- tetragonal Cu2ZnInS4 [I-42m]: DFT (r2SCAN) B0 78 GPa
- rhombohedral Ba3La3Ti4NbO18 [R3m]: r2SCAN shifted to the HSE06 gap photon energy hν at the 1 per micron onset of direct absorption 4.12 eV, theoretical offset of the absorption onset above the band gap 0.12 eV, photon energy hν at the 10 per micron onset of direct absorption 4.58 eV, direct absorption coefficient at 589 nm 0.00 per μm, photovoltaic efficiency limit of a 0.5 μm film from direct optical transitions 0.0 %
- trigonal KHgScCl6 [P-31c]: r2SCAN+rVV10 shifted to the HSE06 gap photon energy hν at the 1 per micron onset of direct absorption 4.12 eV, theoretical offset of the absorption onset above the band gap 0.01 eV, photon energy hν at the 10 per micron onset of direct absorption 4.86 eV, direct absorption coefficient at 589 nm 0.00 per μm, photovoltaic efficiency limit of a 0.5 μm film from direct optical transitions 0.0 %
- Chevrel-phase NdMo6Se8: DFT (r2SCAN) Nd 5d PDOS at EF (states/eV/Nd atom) 0.24, Mo 4d PDOS at EF (states/eV/Mo atom) 0.88, Se 4p PDOS at EF (states/eV/Se atom) 0.29
- orthorhombic Cs4LiNp3O12 [Immm]: r2SCAN shifted to the HSE06 gap long-wavelength index of refraction 1.97, high-frequency dielectric constant ε∞ 3.90, optical constant n at 589 nm 2.02, long-wavelength birefringence 0.029, 589 nm birefringence 0.035, Vd 26
- rhombohedral MnSc3Se6 [R3]: DFT (r2SCAN) Mn magnetic moment 4.01 μ_B
- cubic Ba2TaNbO6 [Fm-3m]: DFT (r2SCAN) Nb NQCC (absolute value) 1.31 MHz, highest Nb NQR frequency 0.219 MHz, electric field gradient Vzz at O 1.20 ×10²¹ V/m², O-site field-gradient asymmetry parameter 0.00, O NQCC (absolute value) 0.744 MHz, highest O NQR frequency 0.223 MHz
- corundum-type indium sesquioxide [R-3c]: DFT (r2SCAN) n-type DOS effective mass 0.19 m_0, effective density of states for electrons at T = 300 K 2.1e+18 cm⁻³, energy offset of the second conduction band from the first 4.29 eV, hole effective mass 3.4 m_0, effective hole mass for density of states calculations 16 m_0, 300 K effective density of valence-band states NV 1.5e+21 cm⁻³
- hexagonal Y3ZnAl3Si2 [P-62m]: DFT (r2SCAN) imaginary part of the interband dielectric function at 3 eV 18, imaginary part of the interband dielectric function at 5 eV 6.9
- orthorhombic CoIr5 [Cmmm]: DFT (r2SCAN) electric field gradient Vzz at Co 2.53 ×10²¹ V/m², Co-site field-gradient asymmetry parameter 0.49, Co NQCC (absolute value) 25.7 MHz, highest Co NQR frequency 5.36 MHz
- RuIrO4 [Cmmm]: DFT (r2SCAN) imaginary part of the interband dielectric function at 3 eV 4.3, imaginary part of the interband dielectric function at 5 eV 5.7
- orthorhombic Ba4PtTi2O10 [Cmce]: DFT (r2SCAN) shear elastic modulus 48.7 GPa, E 126 GPa, Poisson's coefficient ν 0.29, D_calc 6.52 g/cm^3, bulk modulus 102 GPa, universal anisotropy index A^U 0.12
- orthorhombic Na2Ba4W2O11 [Amm2]: DFT (r2SCAN) hole mass parallel to the c-axis 4.6 m_0, m*h,b 5.7 m_0, hole effective mass along a 13 m_0
- cubic ordered Mg0.5Zn0.5Ni [Fm-3m]: DFT (r2SCAN) ⟨V_Bader⟩(Mg) 5.0 Å³, ⟨V_Bader⟩(Ni) 15.7 Å³, ⟨V_Bader⟩(Zn) 13.3 Å³
- Ti6BiSb [Amm2]: DFT (r2SCAN) plasma frequency 1.93 eV, RMS Fermi velocity 1.99 ×10⁵ m/s, ρ0 × λ 28.1 ×10⁻¹⁶ Ω m², lowest free-carrier plasma energy 1.81 eV, maximum plasma frequency 2.14 eV, resistivity–mean free path product along the best axis 23.0 ×10⁻¹⁶ Ω m²
- tetragonal Ca2Pd5SnGe2 [P4/mbm]: DFT (r2SCAN) R(450 nm) 45 %, R(550 nm) 51 %, R(633 nm) 61 %, R(650 nm) 61 %